First-principles data

Al5CuPd6 in Immm, No. 71 was studied in DFT (r2SCAN), where its bare intraband plasma frequency ħω_p equals 7.27 eV, its minimum unscreened plasma energy over polarizations equals 6.90 eV, its energy of the lowest-lying plasmon equals 17.38 eV, its negative of the ratio of the real to the imaginary part of the permittivity at 633 nm equals 2.0, its solar-weighted absorptance of an optically thick sample equals 25 % and its visible light transmittance of a 10 nm film equals 59 %.

Within r2SCAN+rVV10, Cu(C3H4O3N)2·2H2O in P-1, No. 2 is found to have a principal EFG component V_zz at the N site of -8.46 ×10²¹ V/m², a N quadrupolar asymmetry parameter η_Q of 0.84, a N quadrupolar coupling constant C_Q (absolute value) of 4.18 MHz, a frequency of the uppermost N NQR line of 4.01 MHz, a principal EFG component V_zz at the Cu site of -15.9 ×10²¹ V/m² and a Cu quadrupolar asymmetry parameter η_Q of 0.29.

K2LaPrO4 in P2/m was studied in DFT (r2SCAN), where its conduction-band density-of-states effective mass equals 1.0 m0, its effective conduction band density of states (300 K) equals 2.6e+19 cm^-3, its energy difference between the first and second conduction bands equals 0.07 eV, its hole eff. mass equals 1.8 m0, its density of states effective mass of holes equals 2.0 m0 and its valence band effective density of states N_v at 300 K equals 7.3e+19 cm^-3.

Within DFT (r2SCAN), ZnCu3 in Pmmn, No. 59 is found to have an imaginary dielectric function ε_2 (interband only) at 0.5 eV of 5.3, an imaginary dielectric function ε_2 (interband only) at 0.75 eV of 4.9, an imaginary dielectric function ε_2 (interband only) at 1 eV of 8.6, an imaginary dielectric function ε_2 (interband only) at 1.25 eV of 22, an imaginary dielectric function ε_2 (interband only) at 1.5 eV of 21 and an imaginary dielectric function ε_2 (interband only) at 2 eV of 6.3.